Simulation summary

Crystal; Symmetry; Theory; Remark; Mixing enthalpy with respect to Pm-3m LiBaH3 and Pm-3m LiCaH3 [meV/atom]
cubic ordered LiBa0.5Ca0.5H3; Fm-3m, cubic; DFT (LDA); doubtful: the cell and its end members may not have kept one structure; 25.57